TaWS4 [P-6m2] by Meep, on r2SCAN => wire-grid extinction ratio at 365 nm 25.9 dB, wire-grid transmittance at 365 nm 67 %
LiSc3O4 [I4/mmm], gap: HSE06, wavelength: 365, period: 100, width: 30, height: 150 by an index that was given by hand (remark: with an index that was given by hand) => wire-grid extinction ratio at 365 nm 0.0 dB, wire-grid transmittance at 365 nm 59 %, film's refractive index n at 365 nm 0.96, film's extinction coefficient k at 365 nm 0.32
Fe5Ni2 [I4/mmm] by Meep, on r2SCAN => wire-grid extinction ratio at 365 nm 30.0 dB, wire-grid transmittance at 365 nm 67 %
SrN2 [I4/mmm] by Meep, on r2SCAN+rVV10 => wire-grid extinction ratio at 365 nm -1.1 dB, wire-grid transmittance at 365 nm 33 %
AgCdSb [F-43m] by Meep, on r2SCAN => wire-grid extinction ratio at 365 nm 28.4 dB, wire-grid transmittance at 365 nm 70 %
Mn3Si [I4/mmm] by Meep, on r2SCAN => wire-grid extinction ratio at 365 nm 36.1 dB, wire-grid transmittance at 365 nm 65 %
Sr2N [R-3m] by Meep, on r2SCAN+rVV10 => wire-grid extinction ratio at 365 nm 10.5 dB, wire-grid transmittance at 365 nm 64 %
Sr10MnRu4O20 [I4/mmm] by Meep, on r2SCAN => wire-grid extinction ratio at 365 nm 6.4 dB, wire-grid transmittance at 365 nm 81 %